ordered Mg0.5Hg0.5S (P3m1) by AM05 => calculated direct band gap 0.540 eV
germanium oxide (I4_1/amd) by r2SCAN => lowest Γ-point phonon frequency excluding acoustic modes (imaginary reported as negative) 202.0 cm⁻¹